First-principles data

Formula; Symmetry; Theory; Volume [Å³/atom]
WTi3C4; No. 194; GGA-PBEsol; 9.9